Computed values

Compound & Space group & Case & Theory & Remark & Result \\
\hline
titanium orthosilicate & C2, No. 5 & Ga-for-Si substitution, 1 in 6 & r²SCAN & - & maximum local spin moment 0.147 Bohr magnetons \\
InSbTe$_3$ & R3m, No. 160 & 2D form, 3 layers & LDA & doubtful & work function φ 4.77 eV \\
Cd$_{12}$Se$_9$Te$_2$S & Cm, No. 8 & - & PBE & - & calculated energy band gap 0.51 eV \\
RuCuAl4 & I422 & (100) surface, 6.0 Å film & vdW-DF-C09 & - & average DOS within approximately ±0.2 eV of the Fermi level 0.657 states/eV per atom \\